Computed values

Within r²SCAN, Ag₃AuF₈ (C222, no. 21) is found to have an Ag 4d electron count per atom (filled states) of 9.5, an occupied Ag 4d band centre relative to EF of -2.26 eV, an Au 5d electron count per atom (filled states) of 8.6, an occupied Au 5d band centre relative to EF of -4.02 eV, a F 2p electron count per atom (filled states) of 5.6 and an occupied F 2p band centre relative to EF of -3.91 eV.
Y₅Zr₃Ni₁₆As₁₂ (P6̄2m, no. 189) was studied in r²SCAN, where its Y 4d electron count per atom (filled states) equals 2.3, its occupied Y 4d band centre relative to EF equals -3.15 eV, its Zr 4d electron count per atom (filled states) equals 3.3, its occupied Zr 4d band centre relative to EF equals -3.12 eV, its Ni 3d electron count per atom (filled states) equals 8.9 and its occupied Ni 3d band centre relative to EF equals -2.09 eV.